| crystal | space group | system | method | remark | result |
|---|---|---|---|---|---|
| Cs₂HgPbS₄ | C2, monoclinic | - | AK13 | doubtful | hole mass (harmonic mean over directions) 4.247 m_e |
| Sn₂GeSi₅ | P3m1, trigonal | (0001) biaxial strain, ε = -1.6% | PBEsol | - | energy relative to the unstrained cell 6.275 meV/atom; mean in-plane stress, positive in tension -2.671 GPa |
| Cu2GeSTe2 | Imm2 | - | HSE06 | - | energy of formation -0.2 eV/atom |
| KTlCu4Nb2S8 | Pm | -1% biaxial strain in the (100) plane | r²SCAN | - | energy relative to the unstrained cell 0.699 meV/atom; mean in-plane stress, positive in tension -0.491 GPa |
| Al₂ZrO₅ | Cmcm, orthorhombic | - | MACE-MPA-0 (machine-learned potential) | - | bulk modulus 153 GPa |
| Sr₂Cu₃O₅ | Cmmm, orthorhombic | - | r2SCAN+rVV10 | - | volume 13 Å³/atom |
| HgPb₃Se₃Te | R3m, rhombohedral | - | r²SCAN | - | hole mass (harmonic mean over directions) 0.553 m_e |
| pseudocubic Si₃P₄ | P-43m, cubic | biaxially strained by +1.5% in the (110) plane, cell otherwise fixed | vdW-DF | - | computed smallest direct gap 0.727 eV |